{"compound": "K2LiAg3V2O8", "space_group": "P-4", "system": "+2% biaxial strain in the (001) plane", "method": "r2SCAN", "unit cell dimension a [Å]": 5.755, "c-axis lattice parameter [Å]": 7.100, "ρ [g cm⁻³]": 4.510, "average nearest-neighbor distance ⟨dNN⟩ [Å]": 1.999, "minimum distance from Ag to its nearest neighbors [Å]": 2.277, "maximum first-shell bond length around silver [Å]": 2.359}
{"compound": "MnFe₅PtCo", "space_group": "Amm2", "system": "at 5 GPa", "method": "PBEsol", "unit cell dimension a [Å]": 2.817, "length of lattice vector b [Å]": 8.096, "c-axis lattice parameter [Å]": 8.087, "ρ [g cm⁻³]": 10.59, "average nearest-neighbor distance ⟨dNN⟩ [Å]": 2.421, "minimum distance from Mn to its nearest neighbors [Å]": 2.398}